gas-phase protolysis Ru(CH3)Cp(CO)2 + HCl → Ru(CH3)Cl(CO)2 + CpH / r2SCAN-D4//ωB97X-D3(BJ) (ωB97X-V for some structures) (remark: the same calculation in ωB97M-V missed its lab check on activation energies; part of the path wasn't followed, so the barrier may be higher) / 298 K activation enthalpy for the singlet channel measured from the separated-reactant asymptote 101.2 kJ mol⁻¹
protolytic elimination of HCl from WCl4F2 + HF to form WCl3F3 in the gas phase / PBE0-D3(BJ)//ωB97X-D3(BJ) (remark: the same calculation in ωB97M-V missed its lab check on activation energies) / 298 K activation enthalpy for the singlet channel measured from the separated-reactant asymptote 65.6 kJ mol⁻¹
gas-phase reaction MoH2Cp2 + Si(OOH)(OSiH3)3 → MoH(OOSi(OSiH3)3)Cp2 + H2, second reactant: a molecular model of a hydroperoxide; surface modeled: silica / PBE0-D3(BJ)//ωB97X-D3(BJ) (remark: not checked against measurements; another of the model's groups binds in the highest saddle, which may lie too low) / 298 K activation enthalpy for the singlet channel measured from the separated-reactant asymptote 129.5 kJ mol⁻¹
the gas-phase protolysis TaCl5 + CH3CH2OH → Ta(CH3CH2O)Cl4 + HCl / PW6B95-D3(BJ)//ωB97X-D3(BJ) (remark: the same calculation in ωB97M-V missed its lab check on activation energies) / 298 K activation enthalpy for the singlet channel measured from the separated-reactant asymptote -12.6 kJ mol⁻¹
gas-phase oxidative addition Mo(EtCp)2 + CH3OH → MoH(CH3O)(EtCp)2 / r2SCAN-D4//ωB97X-D3(BJ) (remark: the same calculation in ωB97M-V missed its lab check on activation energies) / 298 K activation enthalpy for the singlet channel measured from the separated-reactant asymptote 26.3 kJ mol⁻¹
protolytic elimination of H2 from GeH2I2 + HI to form GeHI3 in the gas phase / PW6B95-D3(BJ)//ωB97X-D3(BJ) (remark: the same calculation in ωB97M-V missed its lab check on activation energies) / 298 K activation enthalpy for the singlet channel measured from the separated-reactant asymptote 150.4 kJ mol⁻¹
silylation channel of the gas-phase IrCl3 + SiHCl3 reaction leading to Ir(SiCl3)Cl2 + HCl / CCSD(T)//ωB97X-D3(BJ) (remark: not checked against measurements; strong spin-orbit coupling is left out; its basis overbinds saddles with such heavy atoms, so the barrier is probably too low) / TS enthalpy relative to isolated reactants (triplet surface, T = 298 K) -47.5 kJ mol⁻¹
gas-phase ligand exchange between RuHF4 and SiH4 to form RuH2F3 and SiH3F / ωB97M-V//ωB97X-D3(BJ) (remark: not checked against measurements) / quartet-path enthalpy barrier at 298 K measured from the separated reactants 41.3 kJ mol⁻¹
protolytic elimination of HCl from Ta(CH3)3Cl2 + HI to form Ta(CH3)3ClI in the gas phase / PW6B95-D3(BJ)//ωB97X-D3(BJ) (remark: the same calculation in ωB97M-V missed its lab check on activation energies) / 298 K activation enthalpy for the singlet channel measured from the separated-reactant asymptote 54.8 kJ mol⁻¹
protolytic elimination of CH4 from Sn(CH3)3I + HI to form Sn(CH3)2I2 in the gas phase / CCSD(T)//ωB97X-D3(BJ) (remark: the same calculation in ωB97M-V missed its lab check on activation energies; its basis overbinds saddles with such heavy atoms, so the barrier is probably too low) / 298 K activation enthalpy for the singlet channel measured from the separated-reactant asymptote 84.1 kJ mol⁻¹
protolytic elimination of CH4 from SiCl(CH3)3 + PH3 to form CH3SiCl(CH3)PH2 in the gas phase / ωB97M-V//ωB97X-D3(BJ) (remark: this method missed its lab check on activation energies) / 298 K activation enthalpy for the singlet channel measured from the separated-reactant asymptote 275.0 kJ mol⁻¹
bimolecular oxidative-addition reaction between Pt(CH3)2(CO)2(g) and Si2H6(g) producing Pt(SiH3)2(CH3)2(CO)2(g) / CCSD(T)//ωB97X-D3(BJ) (remark: the same calculation in ωB97M-V missed its lab check on activation energies; its basis overbinds saddles with such heavy atoms, so the barrier is probably too low) / 298 K activation enthalpy for the singlet channel measured from the separated-reactant asymptote 86.5 kJ mol⁻¹